First-principles data

Formula, Space group, Case, Method, Bond length O-O (at the defect) [Å], Net spin moment [μB]
β-Ga2O3, C2/m, "interstitial O next to interstitial O, charge -2, Ci symmetry", r²SCAN, 1.421, 0